Calculated properties

At the RPBE//rev-vdW-DF2 level, the elementary step CH3CH2I(ad) → CH3CHI(ad) + H(ad) on acac-modified Ir(111) (ligand density 3.1 nm⁻²) (1.61 nm² cell, acac: acetylacetonate) (remark: the layer has a lower arrangement that the search missed; the layer rearranges into a higher form than its reference, and a lower one may exist; the search may have missed a lower arrangement of the layer; it binds differently on the clean surface; the clean surface's cell may differ in width) shows an energy of the transition state less that on the clean surface, both relative to the gas of 2.68 eV.
At the r²SCAN+rVV10//rev-vdW-DF2 level, the elementary step SiH(CH3)3* → Si(CH3)3* + H* on N(CH3)2-covered Mo(110) with 4.5 preadsorbed N(CH3)2 per nm² (1.12 nm² surface supercell) (remark: the same calculation in rev-vdW-DF2 missed its lab check on clean surfaces' barriers; the layer rearranges into a higher form than its reference, and a lower one may exist; the clean surface's value is doubtful) shows an energy of the transition state less that on the clean surface, both relative to the gas of 1.20 eV.
At the r²SCAN+rVV10//rev-vdW-DF2 level, the reaction Ru(cymene)(tmm)* + O* → Ru(cyclo[C(CH(CH3)2)CHCHC(CH2)CHCH])(tmm)* + OH* on Ru(0001) precovered with 7.5 O per nm² (1.59 nm² cell, cymene: p-cymene, tmm: trimethylenemethane) (remark: the same calculation in rev-vdW-DF2 missed its lab check on clean surfaces' barriers; the clean surface's cell may differ in width) shows an energy of the transition state less that on the clean surface, both relative to the gas of 1.18 eV.
At the RPBE//rev-vdW-DF2 level, the reaction Rh(acac)3* + O* → Rh(CH3C(O)CHC(CH2)O)(acac)2* + OH* on Rh(211) precovered with 5.6 O per nm² (1.78 nm² cell, acac: acetylacetonate) (remark: the clean surface's cell may differ in width) shows an energy of the transition state less that on the clean surface, both relative to the gas of 1.11 eV.